Computed values

With GGA-PBEsol, we obtain for Co segregated at the Σ5 (310)[001] symmetric tilt grain boundary in fcc Cu (one solute atom per 0.81 nm²) (remark: only its sign in r2SCAN was checked against measurements) a ΔW_sep per solute atom (Rice-Wang), as-cleaved solute site, negative for embrittlement of 0.30 eV.
Calculations on interstitial O at the coincidence interface of Al3Sc(111) with O-terminated α-quartz SiO2(0001) (one solute atom per 0.87 nm², matched at 3:4 surface cells, rotated by 30°, SiO2 strained by 1.7% and 1.7%) with r²SCAN (remark: this method missed its lab check; an idealized interface, with no sites tried inside the SiO2; the partner has distorted; a lower structure may exist; the conductor would break within itself first; the fracture surfaces are metastable; the bare oxygen-rich face may have a lower form) yield a change in Griffith work of interfacial separation per solute atom (Rice-Wang, negative if embrittling), solute on the Al3Sc fracture surface of 0.65 eV and a solute effect on work of separation, ΔW_sep per unit area, solute on the Al3Sc cleavage surface of 0.12 J m-2.
Calculations on Si at the coincidence interface of Mo(110) with Si-terminated 3C-SiC(111) (one solute atom per 0.84 nm², matched at 6:5 surface cells, rotated by 19.5°, SiC strained by 2.3% and 0.2%) with r²SCAN (remark: this method missed its lab check; an idealized interface, with no sites tried inside the SiC) yield a change in ideal work of separation per segregant atom, Rice-Wang thermodynamic model, segregant on the Mo fracture surface (negative if embrittling) of -1.09 eV and an areal change in interface separation energy caused by the solute, solute left on the Mo surface of -0.21 J m-2.
With GGA-PBEsol, we obtain for W at the Σ5 (001) twist grain boundary in bcc Mo (one solute atom per 0.99 nm²) (remark: only its sign in r2SCAN was checked against measurements) a change in Griffith work of interfacial separation per solute atom (Rice-Wang, negative if embrittling), solute at the energetically preferred site on either fracture surface of -0.01 eV.
With r²SCAN, we obtain for Re segregant at the Al-terminated Mo(110)/α-Al2O3(0001) coincidence interface (one solute atom per 0.77 nm², matched at 11:4 surface cells, rotated by 7.1°, Al2O3 strained by 2.4% and -3.9%) (remark: this method missed its lab check; an idealized interface, with no sites tried inside the Al2O3; the cell's two interfaces act on each other across the thin layer) a change in ideal work of separation per segregant atom, Rice-Wang thermodynamic model, segregant on the Mo fracture surface (negative if embrittling) of 0.17 eV and an areal change in interface separation energy caused by the solute, solute left on the Mo surface of 0.04 J m-2.
With GGA-PBEsol, we obtain for Cl replacing Co at the Σ3 (112)[1-10] symmetrical tilt grain boundary in C1 CoSi2 (one solute atom per 1.04 nm²) (remark: not checked against measurements; the fracture surfaces are metastable) a change in Griffith work of interfacial separation per solute atom (Rice-Wang, negative if embrittling), solute at the energetically preferred site on either fracture surface of -4.65 eV.
With GGA-PBEsol, we obtain for interstitial C at the RuAl(110)/Ti-terminated TiN(111) interface (one solute atom per 1.64 nm², matched at 13:21 surface cells, rotated by 11.3°, TiN strained by 1.7% and -1.2%) (remark: the same calculation in r2SCAN missed its lab check; an idealized interface, with no sites tried inside the TiN; the conductor would break within itself first) a change in Griffith work of interfacial separation per solute atom (Rice-Wang, negative if embrittling), solute on the RuAl fracture surface of 0.71 eV.
With RPBE, we obtain for P segregated at the Σ5 (310)[001] symmetric tilt grain boundary in fcc Ir (one solute atom per 0.94 nm²) (remark: only its sign in r2SCAN was checked against measurements) a ΔW_sep per solute atom (Rice-Wang), as-cleaved solute site, negative for embrittlement of -1.58 eV.
Calculations on Co substituting for Si at the (110) twin boundary in MnP-type NiSi (one solute atom per 0.68 nm²) with RPBE (remark: not checked against measurements; the fracture surfaces are metastable) yield a change in Griffith work of interfacial separation per solute atom (Rice-Wang, negative if embrittling), solute at the energetically preferred site on either fracture surface of 0.07 eV.
With r²SCAN, we obtain for Ni at the coincidence interface of Cu(111) with bcc Ta(110) (one solute atom per 0.78 nm², matched at 14:10 surface cells, rotated by 10.2°, Ta strained by 3.1% and -2.7%) (remark: this method missed its lab check; an idealized interface, with no sites tried inside the Ta; the conductor would break within itself first) a change in ideal work of separation per segregant atom, Rice-Wang thermodynamic model, segregant on the Cu fracture surface (negative if embrittling) of 0.32 eV and an areal change in interface separation energy caused by the solute, solute left on the Cu surface of 0.07 J m-2.
Calculations on W at the coincidence interface of Ru(0001) with β-Si3N4(0001) (one solute atom per 1.58 nm², matched at 25:3 surface cells, rotated by 30°, Si3N4 strained by 2.6% and 2.6%) with GGA-PBEsol (remark: the same calculation in r2SCAN missed its lab check; an idealized interface, with no sites tried inside the Si3N4; includes a transfer of charge that parted faces wouldn't have) yield a change in Griffith work of interfacial separation per solute atom (Rice-Wang, negative if embrittling), solute on the Si3N4 fracture surface of 2.94 eV.
With RPBE, we obtain for interstitial O at the coincidence interface of B20 CoSi(001) with Ta-terminated WC-type TaN(0001) (one solute atom per 1.54 nm², matched at 8:21 surface cells, rotated by 0°, TaN strained by -0.5% and -1.5%) (remark: the same calculation in r2SCAN missed its lab check; an idealized interface, with no sites tried inside the TaN; the interface was relaxed in a higher electronic state; the host has moments that may be an artifact; the conductor would break within itself first) a change in Griffith work of interfacial separation per solute atom (Rice-Wang, negative if embrittling), solute on the CoSi fracture surface of -0.43 eV.
With GGA-PBEsol, we obtain for N at the hcp Ru Σ7 (21-30)[0001] symmetric tilt GB (one solute atom per 0.61 nm²) (remark: only its sign in r2SCAN was checked against measurements; a lower, rearranged form isn't counted; the host has moments that may be an artifact) a change in Griffith work of interfacial separation per solute atom (Rice-Wang, negative if embrittling), solute at the energetically preferred site on either fracture surface of -1.07 eV.
With r²SCAN, we obtain for N at the Ru(0001)/Ti(0001) coincidence interface (one solute atom per 1.01 nm², matched at 16:13 surface cells, rotated by 13.9°, Ti strained by 2.2% and 2.2%) (remark: this method missed its lab check; an idealized interface, with no sites tried inside the Ti; the conductor would break within itself first) a change in ideal work of separation per segregant atom, Rice-Wang thermodynamic model, segregant on the Ti fracture surface (negative if embrittling) of -1.12 eV and an areal change in interface separation energy caused by the solute, solute left on the Ti surface of -0.18 J m-2.
With r²SCAN, we obtain for interstitial B at the coincidence interface of tetragonal MoSi2(110) with β-Si3N4(0001) (one solute atom per 0.53 nm², matched at 3:1 surface cells, rotated by 29.9°, Si3N4 strained by 3.1% and 2.8%) (remark: this method missed its lab check; an idealized interface, with no sites tried inside the Si3N4; the fracture surfaces are metastable; may not be fully relaxed; includes a transfer of charge that parted faces wouldn't have) a change in Griffith work of interfacial separation per solute atom (Rice-Wang, negative if embrittling), solute on the Si3N4 fracture surface of 0.85 eV and a solute effect on work of separation, ΔW_sep per unit area, solute on the Si3N4 cleavage surface of 0.26 J m-2.
With r²SCAN, we obtain for substitutional Al on the Si sublattice at the (211) twin boundary in C11b WSi2 (one solute atom per 0.85 nm²) (remark: not checked against measurements) a ΔW_sep per solute atom (Rice-Wang), as-cleaved solute site, negative for embrittlement of 0.78 eV, a change in work of separation per unit area (solute left in its as-cleaved position) of 0.15 J m-2 and a solute segregation energy to the free surface of WSi2, substitutional bulk reference, no migration to another surface site after cleavage (negative favours segregation) of 0.14 eV.
With GGA-PBEsol, we obtain for Ti at the coincidence heterointerface of Rh(111) on Si-terminated 3C-SiC(111) (one solute atom per 0.75 nm², matched at 4:3 surface cells, rotated by 30°, SiC strained by 0.7% and 0.7%) (remark: the same calculation in r2SCAN missed its lab check; an idealized interface, with no sites tried inside the SiC; the conductor would break within itself first; includes a transfer of charge that parted faces wouldn't have) a change in Griffith work of interfacial separation per solute atom (Rice-Wang, negative if embrittling), solute on the SiC fracture surface of 2.26 eV.
With RPBE, we obtain for S at the coincidence interface of Cu(111) with Ru(0001) (one solute atom per 0.72 nm², matched at 13:12 surface cells, rotated by 16.1°, Ru strained by -2.7% and -2.7%) (remark: the same calculation in r2SCAN missed its lab check; an idealized interface, with no sites tried inside the Ru; the conductor would break within itself first) a change in ideal work of separation per segregant atom, Rice-Wang thermodynamic model, segregant on the Ru fracture surface (negative if embrittling) of -2.55 eV.
With r²SCAN, we obtain for interfacial Th in the Ir(111)/N-TaN(0001) coincidence interface (N-terminated TaN, WC structure type) (one solute atom per 1.02 nm², matched at 16:13 surface cells, rotated by 13.9°, TaN strained by 2.7% and 2.7%) (remark: this method missed its lab check; an idealized interface, with no sites tried inside the TaN; the fracture surfaces are metastable) a change in Griffith work of interfacial separation per solute atom (Rice-Wang, negative if embrittling), solute on the TaN fracture surface of -0.40 eV and a solute effect on work of separation, ΔW_sep per unit area, solute on the TaN cleavage surface of -0.06 J m-2.
Calculations on Cl at the coincidence interface of Rh(111) with bcc Ta(110) (one solute atom per 0.75 nm², matched at 6:5 surface cells, rotated by 19.5°, Ta strained by -0.4% and -2.4%) with GGA-PBEsol (remark: the same calculation in r2SCAN missed its lab check; an idealized interface, with no sites tried inside the Ta; the conductor would break within itself first) yield a change in ideal work of separation per segregant atom, Rice-Wang thermodynamic model, segregant on the Ta fracture surface (negative if embrittling) of -5.06 eV.
With GGA-PBEsol, we obtain for tetragonal WSi2(110)/TiN(111) CSL heterointerface (N-terminated TiN) with interstitial O (one solute atom per 0.71 nm², matched at 4:9 surface cells, rotated by 0.2°, TiN strained by 1.2% and 0.4%) (remark: the same calculation in r2SCAN missed its lab check; an idealized interface, with no sites tried inside the TiN) a change in Griffith work of interfacial separation per solute atom (Rice-Wang, negative if embrittling), solute on the WSi2 fracture surface of -1.65 eV.
Calculations on an O atom in an interstitial site at the Σ5 (210) symmetric tilt grain boundary with tilt axis [001] in L12 Al3Sc (one solute atom per 1.12 nm²) with RPBE (remark: not checked against measurements) yield a change in Griffith work of interfacial separation per solute atom (Rice-Wang, negative if embrittling), solute at the energetically preferred site on either fracture surface of -0.86 eV.
Calculations on H at the coincidence interface of Rh(111) with N-terminated WC-type TaN(0001) (one solute atom per 1.00 nm², matched at 16:13 surface cells, rotated by 13.9°, TaN strained by 1.5% and 1.5%) with r²SCAN (remark: this method missed its lab check; an idealized interface, with no sites tried inside the TaN; the host has moments that may be an artifact; the fracture surfaces are metastable) yield a change in ideal work of separation per segregant atom, Rice-Wang thermodynamic model, segregant on the Rh fracture surface (negative if embrittling) of -0.68 eV and an areal change in interface separation energy caused by the solute, solute left on the Rh surface of -0.11 J m-2.
Calculations on interstitial fluorine at the (221)[1-10] Σ9 symmetric tilt grain boundary of CsCl-type RuAl (one solute atom per 0.80 nm²) with RPBE (remark: not checked against measurements) yield a change in Griffith work of interfacial separation per solute atom (Rice-Wang, negative if embrittling), solute at the energetically preferred site on either fracture surface of -2.59 eV.